First-principles data

YTh3 [Pm-3m] was studied in DFT-LDA, where its DOS near E_F (about ±0.4 eV) equals 1.639 states/eV per atom.